Simulation summary

* C8H4CaO4 [P21/c]: r2SCAN+rVV10 shifted to the HSE06 gap optical absorption edge at 1 μm⁻¹ (direct transitions only) 5.19 eV, computed onset energy in excess of the band gap Eg 0.03 eV, optical absorption edge at 10 μm⁻¹ (direct transitions only) 5.22 eV, direct contribution to the absorption coefficient at 589 nm 0.00 per μm, ideal solar cell efficiency for a 0.5 μm thick absorber with direct absorption only 0.0 %
* CrAmO6 [C2]: r2SCAN+rVV10 C44 20.0 GPa, C55 15.4 GPa, C66 27.5 GPa, C15 -4.4 GPa, C25 3.8 GPa, C35 -4.6 GPa
* Ca3Ga8Al3 [Immm]: r2SCAN ε1 at 633 nm -3.1, imaginary part of the relative permittivity at 633 nm 33
* C6H10CoO6 [C2/c]: r2SCAN+U+rVV10 B0 37 GPa
* Zn2GaAl9 [P4/mmm]: r2SCAN ε1 at 633 nm -51, imaginary part of the relative permittivity at 633 nm 43
* K2YAcSe4 [P2/m]: HSE06 computed bandgap 2.94 eV
* CsSbPoO6 [Imma]: r2SCAN shifted to the HSE06 gap real part of the refractive index for E ∥ a at 589 nm 2.51, refractive index along the b axis at 589 nm 2.37, refractive index along the c axis at 589 nm 2.45
* TiCuAu [I4mm]: r2SCAN absorption cross section per particle volume (C_abs/V) for a small sphere immersed in water, 400 to 700 nm 13 μm²/μm³, absorption cross section per particle volume (C_abs/V) for a small sphere immersed in water, 700 to 1350 nm 4.2 μm²/μm³